Formula  System  Method  Remark  Result
As on Ga's site with added H near the interface of Al2O3 on cation-terminated In0.5Ga0.5As(001)  distance into In0.5Ga0.5As from interface 1: 0.6 Å (upper cation-terminated (001) face of In0.5Ga0.5As, Al2O3 overlayer)  HSE  one site in one model; the passivant doesn't stay bonded at the defect; includes a wider rearrangement of the stack; not checked against measurements  ΔE_rxn for passivation at E_F = (E_C + E_V)/2 of In0.5Ga0.5As (molecular H2 reservoir, negative = exothermic) -0.16 eV
an O vacancy with added H near the interface of amorphous HfO2 on amorphous In3GaZn2O8  0.1 Å into the amorphous HfO2 from interface 1  r²SCAN  one site in one model; the defect moves or rebonds away from this site; a lower structure may be missing; the passivant doesn't stay bonded at the defect; includes a wider rearrangement of the stack; not checked against measurements  reaction energy for defect passivation using H2 molecules as source or sink of atoms, Fermi level at the middle of the amorphous In3GaZn2O8 band gap (exothermic negative) -1.45 eV
C dangling bond with three Si neighbors and an added H atom near the 4H-SiC(0001)/Al2O3 interface  d = 1.0 Å into 4H-SiC, interface 2: Al2O3/C-face 4H-SiC(000-1)  HSE  one site in one model; a lower structure may be missing; a lower state of another sort isn't counted; this method missed its lab check  passivation energy (negative if exothermic) relative to molecular H2, for E_F at the 4H-SiC mid-gap -1.83 eV